Relaxed structures from a DFT study of interstitial O near the interface of SiO2 on the polar faces of Al0.25Ga0.75N

They can include metastable forms and reference structures, such as a clean host or a free molecule. Learned potentials proposed many of the starting structures, and made any amorphous part.

A periodic cell (Al20Ga59H6N75O74Si33), relaxed in HSE06:
267
Lattice="11.4786 0 0 -0.4415 11.4701 0 0.8757 -0.6175 24.9292" pbc="T T T"
N 8.543 7.165 0.503
N 4.618 11.01 0.625
N 9.446 4.143 0.692
N 3.366 5.624 0.74
N 0.219 6.479 0.675
N 5.472 7.898 0.73
N 6.282 4.851 0.752
N 1.883 0.378 0.914
N 7.25 1.872 0.893
N 1.066 3.376 0.856
N 10.793 9.575 0.91
N 7.791 10.298 0.885
N 10.397 1.115 0.951
N 4.166 2.635 0.995
Ga 2.007 7.031 1.221
Ga 11.202 4.716 1.334
Ga 8.07 5.386 1.266
Ga 10.344 7.714 1.274
Ga 4.132 9.258 1.296
Ga 6.793 0.058 1.391
Ga 3.753 0.799 1.382
Ga 9.041 2.382 1.427
Al 5.072 6.123 1.412
Ga 7.269 8.484 1.363
Al 0.611 1.649 1.488
Ga 5.938 3.138 1.532
Ga 2.823 3.914 1.479
O 2.259 8.944 1.508
Al 9.488 10.847 1.478
Al 0.992 10.135 1.555
N 10.3 7.724 3.245
N 6.781 0.091 3.334
N 3.73 0.839 3.343
N 0.632 1.667 3.349
N 11.188 4.701 3.281
N 8.056 5.442 3.252
N 5.035 6.203 3.302
N 1.996 6.954 3.284
N 7.192 8.469 3.297
N 4.193 9.227 3.312
N 9.428 10.802 3.347
N 8.991 2.406 3.367
N 5.93 3.197 3.439
N 2.833 3.977 3.396
N 1.011 10.079 3.425
Al 2.384 8.768 3.783
Ga 9.418 4.21 3.937
Al 6.345 4.966 3.948
Al 3.28 5.739 3.941
Ga 0.203 6.482 3.898
Ga 8.544 7.208 3.925
Al 5.456 7.974 3.92
Ga 1.945 0.38 3.987
Ga 10.335 1.127 3.961
Ga 7.232 1.869 3.997
Ga 4.146 2.641 3.986
Ga 1.039 3.453 3.971
Ga 10.738 9.51 3.963
Ga 7.657 10.273 3.954
Ga 4.592 11.01 3.978
N 6.345 4.968 5.839
N 3.255 5.75 5.841
N 5.439 8.013 5.821
N 2.413 8.74 5.8
N 1.948 0.37 5.908
N 10.329 1.116 5.894
N 7.206 1.839 5.93
N 4.13 2.651 5.921
N 1.003 3.454 5.9
N 9.458 4.216 5.886
N 0.194 6.454 5.874
N 8.537 7.241 5.875
N 10.756 9.511 5.888
N 7.627 10.309 5.907
N 4.609 11.016 5.932
Al 1.944 6.994 6.419
Al 6.774 0.088 6.516
Ga 3.715 0.848 6.526
Ga 0.617 1.64 6.518
Ga 8.995 2.404 6.48
Ga 5.912 3.188 6.513
Ga 2.791 3.962 6.479
Al 11.195 4.705 6.478
Ga 8.095 5.461 6.539
Ga 5.027 6.241 6.528
Ga 10.312 7.735 6.498
Ga 7.189 8.503 6.527
Al 4.143 9.246 6.451
Ga 1.071 10.026 6.454
Ga 9.43 10.79 6.494
N 1.937 6.963 8.332
N 6.769 0.112 8.408
N 8.985 2.393 8.397
N 2.813 3.923 8.412
N 11.189 4.67 8.361
N 10.283 7.769 8.439
N 4.187 9.231 8.373
N 1.072 10.097 8.432
N 9.442 10.777 8.423
N 3.681 0.891 8.473
N 0.648 1.59 8.454
N 5.873 3.233 8.465
N 8.043 5.445 8.49
N 5.071 6.246 8.517
N 7.145 8.483 8.488
Ga 2.388 8.765 8.912
Ga 10.311 1.111 9.002
Ga 7.215 1.915 9.039
Al 4.121 2.685 8.957
Ga 9.423 4.171 9.042
Ga 3.283 5.69 9.039
Ga 0.129 6.466 8.955
Ga 7.664 10.284 9.024
Ga 4.567 11.037 9.035
Al 1.955 0.37 9.059
Ga 1.038 3.4 9.065
Ga 8.522 7.24 9.128
Ga 10.787 9.541 9.089
Al 6.327 4.957 9.157
Al 5.428 8.01 9.161
N 4.084 2.737 10.79
N 2.365 8.692 10.845
N 10.3 1.125 10.902
N 0.162 6.492 10.88
N 7.697 10.297 10.937
N 1.985 0.39 11.012
N 7.257 1.922 10.984
N 0.993 3.319 11.01
N 9.436 4.112 10.952
N 3.208 5.731 11.023
N 4.53 11.026 11.024
N 6.313 4.943 11.12
N 8.54 7.245 11.064
N 10.831 9.584 11.09
Al 1.882 6.962 11.17
N 5.346 8.083 11.154
Ga 6.792 0.12 11.52
Ga 3.793 1.002 11.475
Ga 11.199 4.683 11.547
Al 0.549 1.546 11.575
Al 9.021 2.376 11.569
Ga 5.822 3.091 11.581
Ga 1.181 10.047 11.575
Ga 9.437 10.835 11.55
Ga 2.752 3.904 11.663
Ga 8.16 5.413 11.681
Ga 7.222 8.544 11.689
Al 3.942 9.335 11.651
Ga 4.967 6.227 11.818
Ga 10.338 7.744 11.752
O 5.087 2.022 13.029
O 2.657 9.712 13.097
O 11.71 0.969 13.194
H 2.81 3.821 13.187
O 6.928 -0.077 13.287
O 9.303 2.145 13.261
O 11.36 5.171 13.281
H 10.546 7.859 13.271
O 8.672 5.263 13.401
O 7.542 8.918 13.453
O 4.929 6.094 13.651
O 9.08 11.053 13.731
Si 10.291 1.095 13.963
Si 7.502 10.412 14.025
Si 10.059 5.257 14.21
Si 5.197 2.315 14.63
O 3.238 7.724 14.727
Si 2.962 9.301 14.685
O 6.352 3.468 14.788
O 4.337 10.099 14.897
Si 4.104 6.375 15.004
O 3.713 2.72 15.13
O 10.149 4.022 15.242
O 10.051 6.569 15.199
O 2.976 5.231 15.282
O 5.638 1.06 15.521
O 10.613 1.473 15.499
O 6.903 10.473 15.536
O 1.14 3.239 15.7
Si 2.676 3.738 15.83
O 1.792 9.602 15.764
Si 5.368 10.959 15.794
O 7.708 5.603 15.918
Si 11.052 2.964 16.02
Si 7.093 4.09 16.094
Si 8.897 6.682 16.304
O 5.009 6.569 16.376
O 8.561 8.271 16.533
O 10.799 9.719 16.582
O 8.118 3.027 16.752
Si 0.841 9.402 17.077
O 5.904 4.261 17.185
Si 9.384 9.423 17.334
O 4.892 10.66 17.292
O 2.983 3.724 17.398
O 10.607 3.071 17.585
O 8.513 10.759 17.634
Si 5.536 5.747 17.704
O 0.874 7.893 17.728
O 9.406 6.198 17.764
Si 9.053 2.979 18.084
O 1.313 10.494 18.202
O 6.858 6.267 18.539
Si 3.054 4.585 18.739
Si 5.337 -0.355 18.827
O 1.729 5.516 18.848
O 4.323 5.598 18.754
O 9.831 8.95 18.822
O 8.882 1.602 18.887
Si 8.378 5.78 18.942
Si 8.417 0.07 18.968
O 4.435 0.976 19.053
O 8.556 4.171 19.079
Si 1.258 7.048 19.083
O 6.842 0.034 19.181
O 2.541 7.85 19.633
O 4.393 9.801 19.636
Si 1.602 -0.399 19.724
O 2.058 1.133 19.949
O 3.261 3.437 19.854
Si 3.517 1.856 20.073
O 11.524 6.915 20.175
Si 9.888 9.852 20.172
O 11.114 10.893 20.184
O 8.865 6.496 20.3
O 8.583 10.78 20.266
Si 3.203 9.073 20.43
O 2.066 10.182 20.725
Si 10.165 7.133 21.027
O 9.999 8.721 21.301
O 4.29 1.837 21.494
O 3.636 8.453 21.851
O 5.761 -0.295 22.125
O 10.104 6.473 22.544
Si 5.21 1.125 22.599
O 1.443 7.304 22.988
O 6.119 8.6 23.146
O 5.434 4.27 23.179
Si 2.766 8.196 23.179
O 11.502 4.289 23.295
O 6.391 1.939 23.362
O 10.307 1.894 23.392
O 8.813 4.037 23.383
O 2.782 4.705 23.359
O 7.439 6.228 23.432
O 1.588 0.592 23.455
Ga 1.202 5.609 23.642
O 4.718 6.566 23.582
O 8.693 8.312 23.603
Ga 5.997 10.339 23.563
O 7.743 10.872 23.621
Ga 7.054 3.673 23.734
Si 9 6.739 23.695
O 10.328 10.3 23.669
O 4.132 0.639 23.779
Si 10.256 3.437 23.806
O 2.376 9.661 23.786
Ga 11.326 0.53 23.903
Si 4.229 4.962 23.902
Si 6.26 7.255 23.905
Si 2.799 -0.213 24.081
Si 8.856 9.834 24.05
N 3.819 7.447 24.379
H 8.087 1.215 24.8
H 1.99 2.751 24.764
H 11.674 9.062 24.821
H 5.127 2.031 24.91

A periodic cell (Al20Ga59H6N75O74Si33, charge -1, net moment 1 μB), relaxed in HSE06:
267
Lattice="11.4786 0 0 -0.4415 11.4701 0 0.8757 -0.6175 24.9292" pbc="T T T"
N 8.549 7.173 0.512
N 4.595 11.001 0.607
N 9.423 4.142 0.696
N 0.185 6.492 0.688
N 5.469 7.858 0.687
N 6.27 4.845 0.755
N 3.333 5.668 0.752
N 1.869 0.401 0.913
N 7.227 1.862 0.892
N 1.05 3.399 0.865
N 10.773 9.595 0.924
N 7.771 10.298 0.875
N 10.383 1.127 0.969
N 4.145 2.645 1.005
Ga 1.979 7.06 1.199
Ga 4.062 9.207 1.155
Ga 11.179 4.731 1.33
Ga 8.047 5.393 1.253
Ga 10.326 7.731 1.282
Ga 7.225 8.476 1.332
Ga 6.762 0.043 1.377
Ga 3.744 0.801 1.368
Ga 9.013 2.386 1.425
Al 5.047 6.127 1.395
Al 0.598 1.675 1.489
Ga 5.918 3.139 1.531
Ga 2.813 3.953 1.471
Al 9.458 10.857 1.478
Al 0.941 10.189 1.601
O 2.197 8.998 1.723
N 6.756 0.097 3.326
N 3.709 0.845 3.341
N 11.161 4.715 3.285
N 8.038 5.449 3.251
N 5.018 6.204 3.3
N 1.968 6.95 3.298
N 10.279 7.741 3.258
N 7.174 8.472 3.282
N 4.192 9.226 3.29
N 9.391 10.816 3.35
N 0.608 1.692 3.354
N 8.966 2.415 3.37
N 5.91 3.199 3.441
N 2.815 3.985 3.401
N 0.945 10.137 3.476
Al 2.359 8.794 3.697
Ga 9.396 4.219 3.929
Al 6.324 4.972 3.935
Al 3.261 5.751 3.931
Ga 0.184 6.496 3.893
Ga 8.52 7.216 3.912
Al 5.433 7.98 3.896
Ga 7.623 10.274 3.937
Ga 4.566 10.997 3.949
Ga 1.924 0.416 3.997
Ga 10.313 1.138 3.951
Ga 7.208 1.869 3.987
Ga 4.124 2.648 3.975
Ga 1.02 3.477 3.963
Ga 10.694 9.526 3.974
N 6.327 4.972 5.835
N 3.238 5.756 5.842
N 5.421 8.016 5.812
N 2.39 8.752 5.792
N 1.93 0.389 5.922
N 10.309 1.124 5.891
N 7.187 1.843 5.928
N 4.113 2.658 5.919
N 0.985 3.466 5.901
N 9.438 4.222 5.885
N 0.171 6.461 5.879
N 8.514 7.245 5.871
N 10.725 9.518 5.902
N 7.603 10.313 5.901
N 4.588 11.022 5.923
Al 1.926 7.008 6.398
Al 4.119 9.25 6.424
Ga 1.053 10.031 6.426
Al 6.751 0.092 6.501
Ga 3.703 0.854 6.516
Ga 0.595 1.655 6.509
Ga 8.973 2.411 6.468
Ga 5.894 3.193 6.502
Ga 2.775 3.97 6.469
Al 11.175 4.714 6.47
Ga 8.074 5.466 6.529
Ga 5.01 6.247 6.513
Ga 10.288 7.738 6.489
Ga 7.166 8.507 6.514
Ga 9.402 10.8 6.484
N 1.921 6.966 8.328
N 6.751 0.116 8.399
N 0.626 1.599 8.45
N 8.966 2.399 8.392
N 2.799 3.926 8.409
N 11.171 4.674 8.358
N 10.261 7.77 8.435
N 4.171 9.233 8.361
N 1.05 10.1 8.421
N 9.418 10.786 8.418
N 3.666 0.895 8.473
N 5.857 3.237 8.462
N 8.026 5.448 8.486
N 5.056 6.248 8.513
N 7.127 8.486 8.483
Ga 0.112 6.471 8.94
Ga 2.371 8.771 8.889
Al 1.933 0.373 9.028
Ga 10.291 1.118 8.991
Ga 7.198 1.918 9.029
Al 4.108 2.69 8.952
Ga 9.406 4.175 9.033
Ga 3.269 5.694 9.027
Ga 7.642 10.288 9.012
Ga 4.553 11.034 9.017
Ga 1.023 3.407 9.053
Ga 8.502 7.242 9.119
Al 5.411 8.012 9.149
Ga 10.764 9.543 9.062
Al 6.312 4.96 9.15
N 4.073 2.734 10.793
N 2.349 8.698 10.831
N 10.285 1.128 10.894
N 9.424 4.115 10.947
N 0.148 6.495 10.869
N 7.678 10.299 10.928
N 1.961 0.387 10.987
N 7.248 1.923 10.976
N 0.984 3.322 11.001
N 3.197 5.733 11.02
N 4.518 11.022 11.015
N 6.304 4.942 11.117
Al 1.869 6.964 11.148
N 8.523 7.245 11.059
N 5.333 8.084 11.149
N 10.806 9.582 11.07
Ga 3.766 0.987 11.421
Ga 6.776 0.124 11.515
Ga 11.19 4.686 11.534
Ga 1.152 10.044 11.52
Ga 9.419 10.838 11.529
Al 0.535 1.552 11.556
Al 9.009 2.379 11.562
Ga 5.815 3.092 11.584
Ga 2.74 3.906 11.662
Ga 8.152 5.415 11.68
Ga 10.322 7.744 11.738
Ga 7.207 8.547 11.68
Al 3.928 9.332 11.652
Ga 4.959 6.228 11.811
O 5.127 2.049 13.044
O 2.706 9.676 13.102
O 11.713 0.984 13.18
H 2.799 3.819 13.187
O 6.931 -0.074 13.282
O 9.3 2.151 13.256
O 11.371 5.168 13.269
H 10.534 7.861 13.257
O 8.686 5.269 13.4
O 7.545 8.922 13.443
O 4.948 6.093 13.648
O 9.086 11.059 13.717
Si 10.295 1.102 13.95
Si 7.511 10.416 14.015
Si 10.075 5.258 14.205
Si 5.233 2.32 14.642
Si 3.002 9.295 14.694
O 6.385 3.473 14.815
O 3.288 7.722 14.775
O 4.362 10.112 14.919
Si 4.144 6.365 15.015
O 3.744 2.718 15.14
O 10.178 4.023 15.239
O 10.078 6.567 15.196
O 3.008 5.227 15.286
O 5.668 1.063 15.54
O 10.629 1.475 15.486
O 6.935 10.481 15.533
O 1.17 3.235 15.702
Si 2.707 3.736 15.838
O 1.821 9.596 15.761
Si 5.402 10.962 15.814
O 7.751 5.593 15.935
Si 11.08 2.961 16.014
Si 7.135 4.08 16.117
Si 8.936 6.677 16.315
O 5.064 6.54 16.38
O 8.596 8.265 16.542
O 10.841 9.702 16.596
O 8.162 3.012 16.761
Si 0.888 9.399 17.089
O 5.959 4.246 17.222
Si 9.422 9.415 17.346
O 4.956 10.636 17.314
O 3.017 3.728 17.404
O 10.646 3.06 17.583
O 8.547 10.75 17.645
Si 5.589 5.737 17.721
O 9.457 6.194 17.769
O 0.945 7.9 17.76
Si 9.096 2.969 18.096
O 1.363 10.508 18.192
O 6.912 6.265 18.549
Si 3.105 4.58 18.752
O 4.372 5.596 18.764
O 9.867 8.939 18.831
Si 5.379 -0.384 18.855
O 8.921 1.591 18.897
O 1.784 5.516 18.863
Si 8.457 0.058 18.986
O 4.471 0.947 19.04
Si 8.434 5.78 18.956
O 8.607 4.168 19.083
Si 1.322 7.048 19.118
O 6.884 0.019 19.21
Si 1.653 -0.396 19.72
O 2.599 7.836 19.694
O 4.436 9.774 19.665
O 2.105 1.136 19.947
O 3.326 3.423 19.851
Si 3.575 1.84 20.074
O 11.575 6.9 20.187
Si 9.942 9.847 20.179
O 11.159 10.897 20.162
O 8.924 6.497 20.308
O 8.633 10.769 20.277
Si 3.251 9.066 20.501
O 2.106 10.186 20.722
Si 10.224 7.127 21.049
O 10.076 8.72 21.305
O 4.369 1.809 21.472
O 3.647 8.476 21.939
O 5.693 -0.379 22.133
Si 5.258 1.088 22.604
O 10.16 6.467 22.558
O 1.449 7.326 23.016
O 6.164 8.547 23.163
O 6.557 1.789 23.282
O 11.481 4.295 23.315
O 4.97 6.287 23.314
Si 2.748 8.243 23.267
O 10.3 1.891 23.387
O 5.243 3.817 23.443
O 8.778 3.979 23.375
O 2.76 4.74 23.374
O 7.528 6.207 23.415
O 1.59 0.71 23.49
Ga 6 10.28 23.549
O 8.775 8.323 23.577
O 7.737 10.85 23.591
Ga 7.026 3.57 23.74
Ga 1.19 5.624 23.651
Si 9.04 6.754 23.699
O 2.276 9.753 23.709
O 10.337 10.33 23.681
O 4.142 0.683 23.785
Si 10.234 3.431 23.805
Si 6.235 7.139 23.829
Ga 11.331 0.553 23.922
Si 4.238 4.957 23.887
Si 8.863 9.84 24.041
Si 2.789 -0.15 24.075
N 3.66 7.656 24.625
H 8.052 1.208 24.797
H 1.978 2.775 24.772
H 11.669 9.085 24.835
H 5.053 2.085 24.92

A periodic cell (Al20Ga59H6N75O74Si33, charge -1, net moment 1 μB), relaxed in HSE06:
267
Lattice="11.4786 0 0 -0.4415 11.4701 0 0.8757 -0.6175 24.9292" pbc="T T T"
N 2.205 8.715 0.094
N 8.511 7.183 0.492
N 4.684 11.115 0.474
N 9.412 4.143 0.694
N 3.308 5.707 0.709
N 0.152 6.441 0.682
N 5.42 7.924 0.659
Ga 3.993 9.319 0.691
N 6.244 4.882 0.751
N 1.923 0.349 0.857
N 7.246 1.89 0.886
N 1.054 3.376 0.873
N 10.87 9.564 0.935
N 7.818 10.31 0.852
N 10.394 1.118 0.969
N 4.14 2.655 0.978
Ga 8.04 5.401 1.249
Ga 1.929 7.04 1.187
Ga 11.173 4.695 1.334
Ga 10.328 7.733 1.259
Ga 7.211 8.511 1.315
Ga 6.804 0.063 1.355
Ga 3.771 0.78 1.351
Ga 9.034 2.38 1.429
Ga 2.809 3.963 1.435
Al 5.022 6.178 1.375
Al 1.272 9.986 1.449
Al 0.637 1.614 1.463
Ga 5.913 3.152 1.51
Al 9.544 10.828 1.469
O 2.988 9.634 2.191
N 8.044 5.444 3.247
N 1.993 7.057 3.214
N 10.282 7.722 3.239
N 6.775 0.102 3.309
N 3.73 0.864 3.332
N 0.639 1.661 3.334
N 11.187 4.715 3.286
N 5.033 6.217 3.286
N 7.199 8.471 3.268
N 9.405 10.806 3.342
N 8.99 2.417 3.37
N 5.917 3.199 3.424
N 2.822 4.024 3.371
N 0.958 10.036 3.383
Al 2.418 8.857 3.818
Ga 1.936 0.336 3.929
Ga 10.336 1.125 3.936
Ga 1.039 3.454 3.942
Ga 9.415 4.222 3.927
Al 6.333 4.961 3.925
Al 3.265 5.793 3.901
Ga 0.204 6.514 3.868
Ga 8.545 7.208 3.904
N 4.279 9.226 3.916
Ga 10.721 9.513 3.932
Ga 7.642 10.278 3.936
Ga 7.229 1.879 3.977
Ga 4.12 2.669 3.961
Al 5.544 7.91 3.976
Ga 4.602 11.098 4.027
N 6.336 4.967 5.827
N 3.239 5.778 5.818
N 1.94 0.368 5.878
N 10.323 1.122 5.88
N 7.205 1.849 5.919
N 4.116 2.673 5.907
N 0.999 3.459 5.882
N 9.451 4.226 5.881
N 0.195 6.46 5.857
N 8.535 7.244 5.866
N 5.477 7.983 5.879
N 2.368 8.748 5.863
N 10.735 9.518 5.879
N 7.612 10.316 5.902
N 4.612 11.077 5.992
Al 1.929 7.007 6.43
Al 4.142 9.261 6.392
Al 6.778 0.108 6.53
Ga 3.692 0.873 6.522
Ga 0.616 1.642 6.485
Ga 8.992 2.412 6.461
Ga 5.904 3.188 6.497
Ga 2.781 3.983 6.454
Al 11.192 4.712 6.453
Ga 8.085 5.467 6.525
Ga 5.018 6.227 6.535
Ga 10.31 7.74 6.478
Ga 7.209 8.511 6.544
Ga 1.044 10.037 6.451
Ga 9.418 10.798 6.474
N 11.185 4.675 8.345
N 1.933 6.959 8.348
N 6.777 0.122 8.421
N 0.643 1.596 8.433
N 8.981 2.398 8.386
N 2.811 3.929 8.398
N 10.278 7.77 8.429
N 4.19 9.236 8.354
N 1.058 10.108 8.437
N 9.435 10.783 8.414
N 3.668 0.903 8.478
N 5.869 3.234 8.458
N 8.037 5.449 8.484
N 5.066 6.241 8.524
N 7.152 8.489 8.503
Ga 0.12 6.467 8.945
Ga 2.391 8.777 8.881
Al 1.944 0.379 9.045
Ga 10.309 1.117 8.983
Ga 7.215 1.923 9.037
Al 4.118 2.692 8.952
Ga 1.035 3.403 9.041
Ga 9.421 4.174 9.024
Ga 3.28 5.688 9.038
Ga 7.663 10.292 9.028
Ga 4.564 11.04 9.009
Ga 8.521 7.24 9.126
Al 5.424 8.015 9.145
Ga 10.777 9.543 9.072
Al 6.325 4.955 9.152
N 4.085 2.739 10.791
N 2.364 8.7 10.827
N 10.298 1.127 10.889
N 9.436 4.113 10.939
N 0.157 6.493 10.873
N 7.694 10.299 10.944
N 1.977 0.393 11.001
N 7.258 1.925 10.985
N 0.993 3.319 10.991
N 3.205 5.731 11.025
N 4.531 11.026 11.012
N 6.315 4.937 11.115
Al 1.882 6.968 11.137
N 8.538 7.243 11.067
N 5.345 8.083 11.148
N 10.822 9.581 11.08
Ga 3.787 0.995 11.447
Ga 6.787 0.123 11.522
Ga 11.2 4.682 11.529
Ga 1.172 10.046 11.533
Ga 9.435 10.838 11.536
Al 0.545 1.549 11.562
Al 9.022 2.378 11.56
Ga 5.822 3.088 11.588
Al 3.942 9.336 11.641
Ga 2.747 3.903 11.658
Ga 8.161 5.41 11.674
Ga 10.336 7.743 11.746
Ga 7.218 8.546 11.688
Ga 4.971 6.226 11.804
O 5.102 2.01 13.038
O 2.697 9.695 13.095
O 11.708 0.967 13.181
H 2.795 3.8 13.182
O 6.929 -0.068 13.292
O 9.307 2.144 13.254
O 11.367 5.146 13.27
H 10.549 7.852 13.265
O 8.68 5.243 13.394
O 7.529 8.922 13.457
O 4.963 6.072 13.638
O 9.077 11.052 13.739
Si 10.292 1.09 13.955
Si 7.496 10.415 14.033
Si 10.068 5.237 14.199
Si 5.209 2.279 14.642
O 3.269 7.699 14.715
Si 2.993 9.276 14.678
O 6.37 3.426 14.806
O 4.362 10.069 14.925
Si 4.135 6.353 14.987
O 3.723 2.698 15.129
O 10.162 4.011 15.243
O 10.066 6.552 15.183
O 2.998 5.215 15.251
O 10.624 1.463 15.491
O 5.618 1.026 15.562
O 6.912 10.474 15.552
O 1.154 3.229 15.695
Si 2.692 3.729 15.815
O 1.824 9.567 15.758
Si 5.371 10.925 15.846
O 7.733 5.576 15.915
Si 11.068 2.95 16.017
Si 7.117 4.061 16.099
Si 8.92 6.658 16.298
O 5.043 6.541 16.358
O 8.588 8.248 16.532
O 10.851 9.657 16.592
O 8.144 3.001 16.755
Si 0.902 9.393 17.094
O 5.936 4.241 17.196
Si 9.427 9.389 17.336
O 4.903 10.575 17.341
O 3.005 3.744 17.378
O 10.628 3.045 17.585
O 8.569 10.736 17.628
Si 5.576 5.736 17.695
O 9.444 6.17 17.75
O 0.999 7.922 17.817
Si 9.075 2.955 18.09
O 1.36 10.541 18.162
O 6.901 6.258 18.523
Si 3.1 4.584 18.73
O 4.365 5.602 18.745
O 9.86 8.913 18.824
Si 5.363 -0.454 18.893
O 8.888 1.576 18.885
O 1.782 5.515 18.869
Si 8.419 5.767 18.938
Si 8.452 0.034 18.965
O 4.458 0.883 19.082
O 8.586 4.156 19.077
O 6.88 -0.041 19.176
Si 1.339 7.044 19.166
Si 1.648 -0.39 19.697
O 4.447 9.714 19.75
O 3.325 3.414 19.809
O 2.604 7.787 19.825
O 2.084 1.146 19.941
Si 3.561 1.836 20.061
O 11.155 10.882 20.138
O 11.56 6.879 20.195
Si 9.94 9.833 20.164
O 8.905 6.494 20.288
O 8.63 10.755 20.261
Si 3.236 9.049 20.606
O 2.105 10.196 20.689
Si 10.203 7.117 21.039
O 10.064 8.711 21.296
O 4.346 1.875 21.463
O 5.799 -0.263 22.034
O 3.54 8.529 22.107
O 10.118 6.452 22.543
Si 5.245 1.14 22.569
O 1.322 7.334 23.053
O 6.08 8.653 23.244
O 6.483 1.868 23.334
O 5.298 4.027 23.292
O 11.467 4.265 23.285
O 2.749 4.796 23.33
O 10.235 1.884 23.404
O 8.771 4.032 23.389
O 7.472 6.248 23.359
O 4.824 6.494 23.43
Si 2.508 8.367 23.377
O 8.318 -0.574 23.505
O 1.974 9.914 23.48
Ga 6.125 10.442 23.463
O 1.578 0.919 23.586
Ga 1.147 5.607 23.645
O 8.746 8.333 23.552
O 4.135 0.647 23.701
Ga 7.011 3.647 23.738
Si 9.006 6.756 23.682
O 10.422 10.311 23.683
Si 10.214 3.43 23.807
Si 4.223 5.046 23.837
Si 6.216 7.197 23.799
Ga 11.319 0.573 23.925
Si 2.736 -0.083 24.033
Si 8.935 9.843 24.022
H 8.094 1.249 24.792
H 1.954 2.72 24.779
H 11.738 9.059 24.847
H 5.078 2.055 24.893
